When an O vacancy in amorphous Ga-Zn oxide (Ga:Zn = 1:2) is calculated with HSE06 hybrid DFT (remark: a learned potential made the glass; probably too shallow; leaves out levels buried in the valence band), the standard deviation over sites of the filled Kohn-Sham defect level (charge 0) is 0.34 eV.